Within DFT-PBEsol, A7 Sb (-0.75% uniaxial deformation along [0001]) (remark: doubtful: the k-mesh, or the interpolation on it, may be too coarse) is found to have a N(E) within ~0.2 eV of EF of 0.089 states/eV per atom. Within HSEsol, GeSi3 (P3m1) is found to have a computed direct gap Eg,dir of 1.361 eV.